{"compound": "Si₀.₅Ge₀.₅(100)-(2×1) with its dimer atoms each bearing one H", "system": "etch step H(g) → H (on its neighbour Si), with the surface's Ge-Si parted (the first reaction of H• near the Ge-Si dimer bond of (*Si)2(*SiH)GeH), near the site: one Si atom starts bonded to H at 1.49, Ge at 2.38, Ge at 2.39, Ge at 2.44 Å, 1.22 nm² cell", "method": "HSE06-D3(BJ)//r²SCAN+rVV10 with a ωB97M-V cluster correction", "remark": "not checked against measurements; one random arrangement of the alloy", "ΔE from the separated reactants to the product [eV]": -1.23}
{"compound": "the reaction Rh(C2H4)2(Cp)* → Rh(C2H4)(Cp)* + C2H4* on Rh(211) precovered with 11.2 H per nm²", "system": "1.78 nm² cell", "method": "rev-vdW-DF2", "remark": "this method missed its lab check on clean surfaces' barriers; further bonds break past the saddle", "apparent activation energy relative to the gas-phase reactant [eV]": -2.26}
{"compound": "HZO", "space_group": "Pc", "system": "fluorine–lanthanum complex (FO–LaHf), polar orthorhombic phase, Hf and Zr in alternate (001) planes, charge 0, on the O site with 2 Hf at 2.04 to 2.13 Å and 1 Zr at 2.17 Å, atom: O with 1 Zr at 2.03 Å, 1 Hf at 2.06 Å and 1 La at 2.21 Å, 2.2 Å from the defect", "method": "PBEsol ΔSCF on r²SCAN geometries", "remark": "such values missed their lab check", "O 1s core-level shift relative to the same site in the perfect crystal [eV]": -0.22, "O 1s binding energy minus its site-averaged value in the defect-free lattice [eV]": -0.44}
{"compound": "monoclinic zirconium oxide", "space_group": "P2₁/c", "system": "gallium–silicon complex (GaZr–SiZr), charge -1, atom: O with 1 Si at 1.66 Å, 1 Ga at 2.03 Å and 1 Zr at 2.15 Å, 1.7 Å from the defect", "method": "r²SCAN ΔSCF", "remark": "such values missed their lab check", "O 1s core-level shift relative to the same site in the perfect crystal [eV]": 0.74, "O 1s binding energy minus its site-averaged value in the defect-free lattice [eV]": 0.51, "initial-state term of ΔE_B(O 1s) (defective minus perfect crystal, same site) [eV]": 0.23, "final-state term of the O 1s CLS (referenced to the equivalent site in the defect-free bulk) [eV]": 0.51}
{"compound": "gaseous ZnHI", "system": "name: hydridoiodozinc", "method": "binary-encounter-Bethe (BEB) theory on G0W0 levels//ωB97X-D3(BJ)", "remark": "this method missed its lab check", "σ_max (total electron-impact ionization) [Å²]": 8.93}
{"compound": "beta-silicon nitride", "system": "carbon–magnesium complex (CSi–MgSi), charge-state-specific ground-state geometry", "method": "DFT-r2SCAN", "remark": "not checked against measurements", "relaxation volume in charge state -1 with the Fermi level at the valence band maximum [Å^3]": 4.9, "relaxation volume in charge state -1 with the Fermi level at the conduction band minimum [Å^3]": 2.6}
{"compound": "surface reaction Pt(C₂H₅)F₅_ads → PtF₅_ads + C₂H₅_ads over Pt(111)", "method": "RPBE//rev-vdW-DF2", "remark": "this method puts whole depositions too far uphill", "energy change of the surface reaction, each species adsorbed on its own [eV]": 0.47}
{"compound": "the reaction Ir(EtCp)(cod)* + O* → Ir(EtCp)* + cyclo[CH(O)CH2CH2CHCHCH2CH2CH]* on Ir(111) precovered with 5.0 O per nm²", "system": "1.61 nm² cell, cod: 1,5-cyclooctadiene", "method": "harmonic transition-state theory on rev-vdW-DF2", "remark": "this method missed its lab check on clean surfaces' barriers; DFT didn't follow the whole path; may be too fast, as any rise to the separated fragments isn't counted", "common logarithm of the rate constant of the forward reaction in s⁻¹ per site, at 200 °C and unit coverages": -9.3, "common logarithm of the rate constant of the forward reaction in s⁻¹ per site, at 300 °C and unit coverages": -5.2, "common logarithm of the rate constant of the forward reaction in s⁻¹ per site, at 400 °C and unit coverages": -2.3}
{"compound": "Ta/W(110), single adatom at a close-packed step", "method": "transition-state theory on r²SCAN+rVV10", "remark": "this method missed its lab check on barriers; the slab's magnetism may be an artefact; the prefactor is assumed, and may be tenfold off", "frequency per pathway of exchange descent at the step edge at 25 °C [s⁻¹]": 1.8e-12, "frequency per pathway of exchange descent at the step edge at 100 °C [s⁻¹]": 1.1e-07, "frequency per pathway of exchange descent at the step edge at 250 °C [s⁻¹]": 0.034, "frequency per pathway of exchange descent at the step edge at 400 °C [s⁻¹]": 37}
{"compound": "clean (101̄0) surface of GaN", "system": "C atom (in C2H6N; bonded to 3 H and N; one of 2 alike) of reacted SiH(NMe2)3 (split into C4H13N2Si (on Ga and N) and C2H6N (on Ga)), surface coverage 1.01 nm⁻²", "method": "r²SCAN on r²SCAN+rVV10 geometries", "remark": "other products may be lower", "ground-state Bader charge of C [e]": 0.34, "QTAIM charge of C in the presence of the core hole, including the hole's charge [e]": -0.77, "adsorbate's uptake of Bader electrons in response to core ionisation (overstates the charge transfer)": 0.18, "range of initial-state C 1s core-level shifts among like atoms (max − min) [eV]": 0.12}
{"compound": "a-InGaZnO₄", "system": "reaction Ga-O + HBr → Ga-Br + H-O of one molecule with one Ga-O bond, at a typical 1.89 Å Ga–O bond (attacked Ga with CN = 5 to O, leaving O bound to 2 Ga + 1 Zn + 1 In, angles 97°, 99° and 136° to the bond)", "method": "r²SCAN on r²SCAN+rVV10 geometries", "remark": "the same calculation in r2SCAN+rVV10 missed its lab check on reaction energies; a learned potential made the glass; other bonds change too; the search is unsure in glasses with a metal; the molecule falls apart with no barrier; the attacked bond doesn't fully break; includes a lasting rearrangement of the glass", "ΔE_r with respect to the isolated gas molecule and the empty glass host (exothermic if < 0) [eV]": 1.39}
{"compound": "the aqueous cleavage of the Ge-O bond of GeF3-OSiH3 (a cluster model of SiGe's oxide) by HF", "system": "3 further explicit waters, etchant at 1 mol/L, associative path", "method": "PBE0-D3(BJ)/SMD//B3LYP-D4", "remark": "this method missed its lab check; no saddle was found, so a constrained structure stands in for it", "ΔG(separated reactants → TS1) for Ge-F formation with 2 H transfers at 25 °C [kJ/mol]": 31.9}